DFT results

crystal; symmetry; theory; ΔE_f [eV per atom]; lab value
GeO2; I-4m2, no. 119; GGA-PBEsol; -1.65; GeO2 (phase not stated): formation enthalpy -580 kJ/mol (298 K)